Computed values

LaAcNa<sub>2</sub>Se<sub>4</sub> [P2/m] (at the lattice parameters of Na<sub>2</sub>AcYSe<sub>4</sub>) was studied in DFT-HSE06, where its theoretical band gap equals 2.85 eV.